{"compound": "hydroxylated monoclinic HfO2(-111), with 2.3 terminal OH and 2.3 bridging OH per nm²", "system": "surface Hf atom (bonded to 7 O; 1.9 Å below the adsorbate-free surface's top heavy atom) beside reacted ClF3 (split into ClF2 (on Hf) and F (on Hf)), coverage 0.76 per nm²", "method": "HSE06 ΔSCF on r2SCAN+rVV10 geometries", "remark": "its lab check passed, but had no case like this; other products may be lower; less sure for a transition metal in a compound", "core-level Hf 4f7/2 binding-energy shift (relative to the substrate's own line) [eV]": 0.16}